Cr2VSe4 (space group C2/m), at 300 K
functional: r2SCAN
lattice contribution to the thermal conductivity: 8.7 W/m·K
lattice thermal conductivity without isotope scattering: 9.0 W/m·K
phonon thermal conductivity for a grain size of 100 nm: 5.7 W/m·K
lattice thermal diffusivity (D_lat): 4.4 mm²/s
volumetric heat capacity at constant volume: 1.97 MJ/(m³ K)
heat-capacity-weighted anharmonic linewidth (% of frequency): 0.67

MgBa2P2 (space group Cmc2_1), at 600 K
functional: r²SCAN+rVV10
lattice contribution to the thermal conductivity: 1.4 W/m·K
lattice thermal conductivity without isotope scattering: 1.4 W/m·K
phonon thermal conductivity for a grain size of 100 nm: 1.1 W/m·K
lattice thermal diffusivity (D_lat): 1.0 mm²/s
volumetric heat capacity at constant volume: 1.35 MJ/(m³ K)
heat-capacity-weighted anharmonic linewidth (% of frequency): 3.9

CuYSrTe2Se (space group Cmcm), at 300 K
functional: r²SCAN+rVV10
lattice thermal conductivity along the a axis: 2.5 W/m·K
phonon thermal conductivity along b: 1.4 W/m·K
c-axis lattice thermal conductivity: 1.8 W/m·K

Ga2GeO4 (space group Ama2), at 300 K
functional: r2SCAN
lattice contribution to the thermal conductivity: 4.6 W/m·K
lattice thermal conductivity without isotope scattering: 4.6 W/m·K
phonon thermal conductivity for a grain size of 100 nm: 3.0 W/m·K
lattice thermal diffusivity (D_lat): 2.1 mm²/s
volumetric heat capacity at constant volume: 2.15 MJ/(m³ K)
heat-capacity-weighted anharmonic linewidth (% of frequency): 2.7

Ba2Ca2Cu3HgO8 (space group P4/mmm), at 300 K
functional: r2SCAN
lattice thermal conductivity along the a axis: 4.6 W/m·K
phonon thermal conductivity along b: 4.6 W/m·K
c-axis lattice thermal conductivity: 1.9 W/m·K

ZnCu2SiTe2S2 (space group C2), at 600 K
functional: r2SCAN
lattice contribution to the thermal conductivity: 2.7 W/m·K
lattice thermal conductivity without isotope scattering: 2.7 W/m·K
phonon thermal conductivity for a grain size of 100 nm: 1.6 W/m·K
lattice thermal diffusivity (D_lat): 1.5 mm²/s
volumetric heat capacity at constant volume: 1.85 MJ/(m³ K)
heat-capacity-weighted anharmonic linewidth (% of frequency): 6.3

PtMn3O8 (space group R-3m), at 300 K
functional: r²SCAN+U+rVV10
lattice thermal conductivity along the a axis: 89 W/m·K
phonon thermal conductivity along b: 89 W/m·K
c-axis lattice thermal conductivity: 4.8 W/m·K

Rb4La3YS8 (space group R-3m), at 600 K
functional: r²SCAN+rVV10
lattice contribution to the thermal conductivity: 1.4 W/m·K
lattice thermal conductivity without isotope scattering: 1.4 W/m·K
phonon thermal conductivity for a grain size of 100 nm: 1.1 W/m·K
lattice thermal diffusivity (D_lat): 1.0 mm²/s
volumetric heat capacity at constant volume: 1.38 MJ/(m³ K)
heat-capacity-weighted anharmonic linewidth (% of frequency): 4.5